Compound; Symmetry; System; Theory; Remark; Result
monoclinic ZrO2; P21/c; N on O's site next to Ti on Zr's site, charge 0, spin 1/2, on the O site with 3 Zr at a mean 2.09 Å, about C1 symmetry, nucleus: O with 3 Zr at 2.14 to 2.23 Å and 1 Ti at 2.35 Å, 2.91 Å from the atom with the most spin; HSE06 hybrid DFT; this charge is never the stable one; "¹⁷O isotropic hyperfine coupling constant -8.20 MHz; anisotropic ¹⁷O hyperfine coupling constant b (A∥ = a + 2b) -2.97 MHz; eQV_zz/h at the ¹⁷O nucleus -1.28 MHz; EFG asymmetry parameter η 0.50; integrated spin magnetization in the atom's Voronoi volume 0.018 electrons; atomic s spin population ρ_s (PAW sphere) 0.001 electrons"
monoclinic hafnium dioxide; P2_1/c, no. 14; Mg_Hf-Cu_i associate, charge 0, spin 1/2, about C1 symmetry, nucleus: O with 1 Cu at 1.90 Å, 2 Hf at 2.08 to 2.16 Å and 1 Mg at 2.27 Å, 1.9 Å from the atom with the most spin; HSE06 hybrid DFT; -; "¹⁷O isotropic hyperfine coupling constant -34.9 MHz; anisotropic ¹⁷O hyperfine coupling constant b (A∥ = a + 2b) -16.1 MHz; eQV_zz/h at the ¹⁷O nucleus -3.41 MHz; EFG asymmetry parameter η 0.13; integrated spin magnetization in the atom's Voronoi volume 0.089 electrons; atomic s spin population ρ_s (PAW sphere) 0.005 electrons"
rutile GeO2; P42/mnm; N on O's site next to N on O's site, charge +1, spin 1/2, about C1 symmetry, nucleus: O with 3 Ge at 1.87 to 1.92 Å, 2.46 Å from the atom with the most spin; HSE06 hybrid DFT; this charge is never the stable one; "¹⁷O isotropic hyperfine coupling constant 1.21 MHz; anisotropic ¹⁷O hyperfine coupling constant b (A∥ = a + 2b) -11.0 MHz; eQV_zz/h at the ¹⁷O nucleus 7.19 MHz; EFG asymmetry parameter η 0.13; integrated spin magnetization in the atom's Voronoi volume 0.058 electrons; integrated p spin density inside the atomic PAW sphere 0.051 electrons"
magnesium monoxide (MgO); Fm-3m, no. 225; Ga_Mg-Sc_Mg associate, charge +1, spin 1/2, about C2v symmetry, nucleus: O with 4 Mg at 2.02 to 2.14 Å and 1 Sc at 2.10 Å, 2.36 Å from the atom with the most spin, mean of 2 alike; r2SCAN on HSE06 geometries; "this charge is never the stable one; in a test radical the isotropic part was over 25% off the all-electron value"; "¹⁷O isotropic hyperfine coupling constant -126 MHz; anisotropic ¹⁷O hyperfine coupling constant b (A∥ = a + 2b) -13.3 MHz"
alpha-aluminium oxide; -; C_Al-Zn_Al associate, charge -1, spin 1/2, about C1 symmetry, nucleus: O with 1 C at 1.40 Å and 3 Al at 1.97 to 2.12 Å, 1.4 Å from the atom with the most spin; DD-PBE0 on HSE06 geometries; -; "¹⁷O isotropic hyperfine coupling constant -16.9 MHz; anisotropic ¹⁷O hyperfine coupling constant b (A∥ = a + 2b) -12.5 MHz; eQV_zz/h at the ¹⁷O nucleus -8.72 MHz; integrated spin magnetization in the atom's Voronoi volume 0.060 electrons"
HfZrO4; Pc; Sc on Hf's site next to Sr on Hf's site, polar orthorhombic phase, Hf and Zr in alternate (001) planes, charge 0, spin 1/2, about C1 symmetry, nucleus: O with 2 Hf at 2.04 to 2.13 Å and 1 Zr at 2.16 Å, 4.56 Å from the atom with the most spin; DD-PBE0 on HSE06 geometries; a lower, rearranged state exists; "¹⁷O isotropic hyperfine coupling constant -2.49 MHz; anisotropic ¹⁷O hyperfine coupling constant b (A∥ = a + 2b) -2.94 MHz; eQV_zz/h at the ¹⁷O nucleus 1.42 MHz; integrated spin magnetization in the atom's Voronoi volume 0.016 electrons"
quartz (silicon(IV) oxide); P3_221, no. 154; point defect Tc_Si, charge 0, spin 1/2, about C2 symmetry, nucleus: O with 2 Si at 1.61 Å, 3.95 Å from the atom with the most spin, mean of 2 alike; PBEsol on HSE06 geometries; the ground state is unsure; "¹⁷O isotropic hyperfine coupling constant -0.55 MHz; anisotropic ¹⁷O hyperfine coupling constant b (A∥ = a + 2b) -0.40 MHz; eQV_zz/h at the ¹⁷O nucleus -5.10 MHz; integrated spin magnetization in the atom's Voronoi volume 0.002 electrons"
rutile tin(IV) oxide; P4_2/mnm, no. 136; Sb_Sn-Vac_Sn associate, charge -2, spin 1/2, about C1 symmetry, nucleus: O with 2 Sn at 2.06 to 2.09 Å, with the most spin; HSE06 hybrid DFT; not fully relaxed; "¹⁷O isotropic hyperfine coupling constant -50.5 MHz; anisotropic ¹⁷O hyperfine coupling constant b (A∥ = a + 2b) -133 MHz; eQV_zz/h at the ¹⁷O nucleus -14.2 MHz; EFG asymmetry parameter η 0.69; integrated spin magnetization in the atom's Voronoi volume 0.912 electrons; atomic s spin population ρ_s (PAW sphere) 0.013 electrons"